ωB97M-V//r²SCAN+rVV10 run on CH2F2 adsorbed on α-quartz SiO2(0001) with 9.7 × 10¹⁴ geminal silanols per cm², molecular adsorption, coverage 0.70 nm⁻² (remark: the same calculation in r2SCAN+rVV10 missed its lab check) finished: adsorption energy (negative if bound) = -0.27 eV